Computed values

Formula & Space group & Functional & Shear modulus [GPa] & Young's modulus [GPa] \\
\hline
Bi36 Fe1 Rh11 & P-3 & r2SCAN+rVV10 & 41 & 105 \\
Ir1 Ni1 & P4/mmm & r2SCAN meta-GGA & 141 & 363 \\
B4 Os4 Th1 & P4$_2$/n & r2SCAN meta-GGA & 137 & 355 \\
Li4Ga3AlGe4 & P-4m2 & r2SCAN meta-GGA & 52.9 & 122 \\